At the transition-state theory on r2SCAN+rVV10 (no better than guessing on published processes) level, the initial uptake of bis(diethylamino)silane after the inhibitor aniline (100 Pa; a layer with a one-molecule gap in each cell wherever it stays) on clean tungsten (110) versus OH-terminated amorphous SiO2 (4.1 OH/nm²) (P_prec = 10 Pa) (remark: this method missed its lab check on sticking probabilities; first steps on ideal surfaces, not a film's selectivity; one patch of a glass that a learned potential made; the reference surface relaxed to a lower form; the slab has a lower form; this approach missed its lab check on selectivity; uptake on W(110) may be too high) shows a log10 of the uptake rate on W(110) over that on SiO2 (150 °C) of 0.3, a log10 of the uptake rate on W(110) over that on SiO2 (250 °C) of 1.5 and a log10 of the uptake rate on W(110) over that on SiO2 (350 °C) of 2.6.